GeZrO3 [Pm-3m] by PBEsol => lowest optical phonon at the zone centre (negative if imaginary) -240.0 cm⁻¹
beta-CoAl, -1% uniaxial strain along [111] by EAM (force field) => lowest optical phonon at the zone centre (negative if imaginary) 370.6 cm⁻¹
InGa2AlSb4 [R3m] by SevenNet-0 (machine-learned potential) => lowest optical phonon at the zone centre (negative if imaginary) 31.04 cm⁻¹
SrPbSn2O6 [P4/mmm] by PBEsol => lowest optical phonon at the zone centre (negative if imaginary) -90.53 cm⁻¹
MgCd2S3 [I-4m2] by PBE => lowest optical phonon at the zone centre (negative if imaginary) 52.32 cm⁻¹, mean electronic relative permittivity 5.299
CaCl2-type CaBr2 [Pnnm], +2.4% biaxial strain in the (100) plane by r2SCAN => lowest optical phonon at the zone centre (negative if imaginary) 36.05 cm⁻¹
Zn3S2Se [P3m1] by LDA => lowest optical phonon at the zone centre (negative if imaginary) 52.46 cm⁻¹
AuInAs2 [P4/mmm] by PBE => lowest optical phonon at the zone centre (negative if imaginary) -76.30 cm⁻¹
CuAlTe2 [P3m1], -1% biaxial strain in the (0001) plane by PBEsol => lowest optical phonon at the zone centre (negative if imaginary) 33.91 cm⁻¹
high cristobalite (SiO2), +2.4% uniaxial strain along [111], other dimensions held by LDA => lowest optical phonon at the zone centre (negative if imaginary) 13.72 cm⁻¹
Sc2InAlN4 [P2/m] by PET-OMAD-S (machine-learned potential) => lowest optical phonon at the zone centre (negative if imaginary) 154.2 cm⁻¹
TiSi5N8 [R-3m] by GFN1-xTB (tight binding) => lowest optical phonon at the zone centre (negative if imaginary) -85.37 cm⁻¹
CaAl2S4 [Fd-3m] by vdW-DF-cx => lowest optical phonon at the zone centre (negative if imaginary) 116.2 cm⁻¹
S [P3_121], +2.4% biaxial strain in the (11-20) plane by PET-OMat-S+D3(BJ) (machine-learned potential) => lowest optical phonon at the zone centre (negative if imaginary) 123.7 cm⁻¹
Y2Sc3N5 [R-3m] by PET-OMat-S (machine-learned potential) => lowest optical phonon at the zone centre (negative if imaginary) 105.2 cm⁻¹
Nb2N [P-3m1] by LDA => lowest optical phonon at the zone centre (negative if imaginary) 163.9 cm⁻¹
Hg3Zn5S8 [Pm] by Stillinger-Weber (force field) => lowest optical phonon at the zone centre (negative if imaginary) 45.47 cm⁻¹
CdZnSe2 [P3m1], -0.5% biaxial strain in the (0001) plane by Stillinger-Weber (force field) => lowest optical phonon at the zone centre (negative if imaginary) 74.15 cm⁻¹
InGaAlAs3 [P3m1] by PET-MAD-S 1.6 (machine-learned potential) => lowest optical phonon at the zone centre (negative if imaginary) 33.13 cm⁻¹
Zr4NbO10 [Immm] by SevenNet-l3i5 (machine-learned potential) => lowest optical phonon at the zone centre (negative if imaginary) -159.1 cm⁻¹
TiSiC2 [R3m], +0.75% biaxial strain in the (0001) plane by PET-OMat-S+D3(BJ) (machine-learned potential) => lowest optical phonon at the zone centre (negative if imaginary) 149.4 cm⁻¹
Hf5ZrN6 [P4/mmm] by MACE-MPA-0 (machine-learned potential) => lowest optical phonon at the zone centre (negative if imaginary) 60.89 cm⁻¹
YPb3 [Pm-3m], at 10 GPa by PBEsol => lowest optical phonon at the zone centre (negative if imaginary) 85.72 cm⁻¹
ZB GaAs, +2% biaxial strain in the (001) plane, other dimensions held by GFN1-xTB (tight binding) => lowest optical phonon at the zone centre (negative if imaginary) 197.2 cm⁻¹
GeSi3 [Pmn2_1], -0.75% biaxial strain in the (001) plane by GFN1-xTB (tight binding) => lowest optical phonon at the zone centre (negative if imaginary) 80.90 cm⁻¹
Co2HgCd [Fm-3m] by MACE-MPA-0 (machine-learned potential) (remark: not the ground state) => lowest optical phonon at the zone centre (negative if imaginary) 105.8 cm⁻¹
Ba2SbTaO6 [R-3] by PBEsol => lowest optical phonon at the zone centre (negative if imaginary) -29.97 cm⁻¹, mean electronic relative permittivity 6.230, long-wavelength refractive index (mean over directions) 2.496
Ga2AlP3 [P3m1], +2% biaxial strain in the (0001) plane by CHGNet 0.3.0 (machine-learned potential) => lowest optical phonon at the zone centre (negative if imaginary) 47.95 cm⁻¹
SbB3N4 [Pmm2] by GFN1-xTB (tight binding) => lowest optical phonon at the zone centre (negative if imaginary) -128.2 cm⁻¹
Mg3CTe [Pm-3m], -1.2% biaxial strain in the (001) plane by PBEsol => lowest optical phonon at the zone centre (negative if imaginary) 116.2 cm⁻¹
GeSi9 [I-4] by MACE-MPA-0 (machine-learned potential) => lowest optical phonon at the zone centre (negative if imaginary) 147.4 cm⁻¹
InGa3SeS3 [P3m1], +0.8% biaxial strain in the (0001) plane by PBE+D3(BJ) => lowest optical phonon at the zone centre (negative if imaginary) 18.07 cm⁻¹